Ba3BiN [R-3m, rhombohedral], temperature: 600, bands: hse06, carriers: holes, doping: 19 by r²SCAN's bands fitted to HSE06's (with spin-orbit coupling) => input bandgap (HSE06+SOC) 0.94 eV
Tl3ScSi2Te6 [P-31c, trigonal], temperature: 600, bands: hse06, carriers: electrons, doping: 19 by r²SCAN's bands fitted to HSE06's (with spin-orbit coupling) => input bandgap (HSE06+SOC) 1.19 eV